First-principles data

Crystal; System; Method; Calculated band gap [eV]
α-Ge3N4; [11-20] axis strained uniaxially by -2.4%; r2SCAN+D3(BJ); 3.00